First-principles data

Within DFT (r2SCAN), Ba$_6$AuZn$_2$ in C2/m is found to have a net spin moment of 0.02 Bohr magnetons per atom.
C$_4$H$_{12}$CuN$_2$O$_4$ in P2$_1$/c was studied in r²SCAN+rVV10, where its μ_Cu equals 0.65 μ_B.
Within r²SCAN+U+rVV10, MnSnOCl$_2$ in Cmcm is found to have an energy above the convex hull of 110 meV atom⁻¹, a volumetric mass density of 4.22 g cm⁻³ and a formation energy per atom including spin-orbit coupling of -1.462 eV/atom.
Within DFT (r2SCAN), HfTi$_5$Mn$_4$ in P4/mmm is found to have a Hf 5d electron count per atom (filled states) of 3.3, an occupied Hf 5d band centre relative to E$_F$ of -1.41 eV, a Ti 3d electron count per atom (filled states) of 2.9, an occupied Ti 3d band centre relative to E$_F$ of -1.67 eV, a Mn 3d electron count per atom (filled states) of 5.9 and an occupied Mn 3d band centre relative to E$_F$ of -1.85 eV.
C$_{14}$H$_{18}$O$_6$ in P-1 was studied in r²SCAN+SOC, where its valence-band spin splitting equals 0.00 meV, its linear-in-k valence-band spin-splitting parameter equals 0.00 eV Å, its spin-splitting energy ΔE (CB) equals 0.00 meV and its spin-splitting coefficient α for conduction electrons equals 0.00 eV Å.
Within DFT (r2SCAN), PrCr$_4$Al$_8$ in I4/mmm is found to have an average net Bader charge per Pr atom of 1.34 e, an average net Bader charge per Cr atom of -0.40 e and an average net Bader charge per Al atom of 0.03 e.
Within DFT (r2SCAN), BaAuIn$_4$ in Cmcm is found to have an elastic modulus c$_{44}$ of 19.1 GPa, an elastic modulus c$_{55}$ of 37.0 GPa and an elastic modulus c$_{66}$ of 20.3 GPa.
Within DFT (r2SCAN), K$_2$Hf(AsO$_4$)$_2$ in P-3 is found to have an As 4p electron count per atom (filled states) of 1.2, a centroid of the occupied As 4p PDOS (E$_{VBM}$ = 0) of -4.19 eV, an O 2p electron count per atom (filled states) of 5.0 and a centroid of the occupied O 2p PDOS (E$_{VBM}$ = 0) of -1.80 eV.
Within r²SCAN+U, Rb$_4$NaNi$_3$F$_{12}$ in Im-3m is found to have a cell volume per atom of 13.9 Å³ per atom.
Sr$_2$SnBiAs in P2$_1$/m was studied in r²SCAN+rVV10, where its heat of formation equals -0.90 eV/atom.
Within DFT (r2SCAN), Ti$_4$Mo$_2$Si$_3$C$_3$ in C2/c is found to have a cell volume per atom of 12.7 Å³ per atom.
InNb$_6$Te$_8$ in P-6 was studied in DFT (r2SCAN), where its C$_{abs}$/V of a small sphere in water (400–700 nm) equals 9.4 μm²/μm³ and its C$_{abs}$/V of a small sphere in water (700–1350 nm) equals 3.0 μm²/μm³.